Computed values

amorphous InGaZnO4 quenched at 3 K/ps, O atom (bonded to 2 Ga and 1 Zn; 2.84 Å from the defect) at an O vacancy holding one H (charge +1; as H on metal; the missing O was bonded to 1 In, 1 Ga and 2 Zn; nearest metals Ga at 1.9 Å, Zn at 2.1 Å, Zn at 2.5 Å, In at 2.6 Å and Ga at 3.5 Å) by HSE06 on r²SCAN geometries (remark: such values missed their lab check; a learned potential made the glass) → ¹⁷O quadrupole coupling C_Q (eQV_zz/h) 4.31 MHz
diffusion of the Al vacancy along the Σ5 (310)[001] symmetric tilt grain boundary in CsCl-type RuAl by r²SCAN (remark: not checked against measurements; not relaxed in its magnetic state) → migration barrier along the easiest direction, referenced to bulk -2.16 eV, migration barrier in the easiest direction minus the bulk's, plus the segregation energy -3.30 eV
Co adatom on Ir(111) by RPBE (remark: the same calculation in r2SCAN+rVV10 missed its lab check on barriers) → lowest-barrier direction's hop activation energy 0.217 eV
O at the Σ3 (112)[1-10] symmetric tilt grain boundary in fcc Al, most stable site, one solute atom per 0.78 nm² by r²SCAN → nearest Al neighbor distance of the O solute 1.84 Å, Bader charge of the O solute -1.92 e, O solute Voronoi volume 10.9 Å³